Computed values

Calculations on an In atom (neighbours O at 2.09, 2.11, 2.14, 2.14 and 2.29 Å; nearest metal Ga at 3.08 Å; 3.02 Å from the defect) at an O vacancy (charge +1; the missing O was bonded to 1 Ga and 2 Zn; nearest metals Ga at 1.8 Å, Zn at 2.6 Å, Zn at 2.8 Å, In at 3.0 Å and Ga at 3.7 Å) in low-density a-InGaZnO4 model with ρ = 4.75 g·cm⁻³ with LAK on r2SCAN geometries (remark: not checked against measurements; a learned potential made the glass; the isotropic part lacks core polarization; this form is never the stable one in HSE06) yield an isotropic ¹¹⁵In HFCC of -32.7 MHz, a ¹¹⁵In HFCC (smallest-magnitude principal component) of -30.2 MHz, a principal value of A(¹¹⁵In) with the second-largest magnitude of -33.0 MHz and a largest-magnitude eigenvalue of the In-115 hyperfine matrix of -34.9 MHz.